| crystal | symmetry | system | method | result |
|---|---|---|---|---|
| B2Te5 | I4/m | - | GGA-PBEsol | theoretical widest gap near the Fermi level 0.880 eV; theoretical gap between filled and empty levels 0.880 eV |
| W2Mo2Se7Te | Cm | - | rVV10 | theoretical widest gap near the Fermi level 0.808 eV; theoretical gap between filled and empty levels 0.808 eV |
| rock-salt MgS | - | As_S, 12.5% As-doped | HSE | theoretical widest gap near the Fermi level 1.985 eV; theoretical gap between filled and empty levels 0.000 eV; net spin moment of the cell 1 μB; largest spin moment on one atom 0.344 μB |
| Sn3ZnO4 | P-1 | Zn_Sn (q = 0) (site 2 of 3), supercell size: 32 atoms | HSE | theoretical widest gap near the Fermi level 1.620 eV; theoretical gap between filled and empty levels 1.620 eV |